Calculated properties

| Compound | Space group | System | lab value | Functional | Result |
|---|---|---|---|---|---|
| Ag₂MgGeTe₄ | I4̄2m | - | - | HSE06 hybrid DFT | computed band gap 0.82 eV |
| Nb₂O₅ (niobium(V) oxide) | P2₁/c | - | Nb2O5 (phase not stated): formation enthalpy -455.2 kcal/mol (298 K, combustion calorimetry) | r2SCAN meta-GGA | formation energy per atom -2.86 eV per atom |
| Sc₃TiRh₄AsTe₃ | I222 | - | - | r²SCAN+rVV10 | magnetic moment 0.00 μ_B/atom |
| cubic lithium sulphide | - | - | - | GW (G0W0 from r²SCAN) | computed band gap 5.51 eV |
| PdPtBe₄ | P4/mmm | - | - | r2SCAN meta-GGA | D_calc 9.04 g cm⁻³; signed distance to the hull of all other phases (positive above) 128 meV per atom; E_coh 4.60 eV per atom; D(EF) 0.31 per eV per atom |
| K15NaNi8O16 | Cm | - | - | r²SCAN+U | mean atomic volume 19.3 A^3/atom |
| Pb₂Re₂O₉ | C2/c | - | - | r2SCAN meta-GGA | mean atomic volume 19.3 A^3/atom |
| alpha-Si3N4 | P31c | - | - | G0W0 from r²SCAN, before the exciton | computed G0W0 band gap without excitonic effects 7.01 eV |
| K₄ZnOS₂ | P2₁/c | (111̄) slab | - | r2SCAN meta-GGA | γ_surf 0.26 J/m2 |
| C12H10 | P21/c | (001) surface | - | r²SCAN+rVV10 | ionisation energy 5.26 eV |
| GaRh₃S₆ | P2₁ | - | - | HSE06 hybrid DFT | computed Eg (direct) 1.49 eV; D_calc 5.95 g cm⁻³; signed distance to the hull of all other phases (positive above) 70 meV per atom |
| MgAl₂SiO₆ | R3 | - | - | r2SCAN meta-GGA | magnetic moment 0.00 μ_B/atom |